DFT results

| crystal | case | method | remark | germanium-73 quadrupole coupling constant (QCC) [MHz] |
|---|---|---|---|---|
| argutite (germanium dioxide) | vacant O site complexed with N substituting for O, charge 0, spin 1/2, about C2v symmetry, nucleus: Ge with 5 O at 1.83 to 1.87 Å, with the most spin | DD-PBE0 on HSE06 geometries | this charge is never the stable one; the sign means little, as η is near 1 | 18.4 |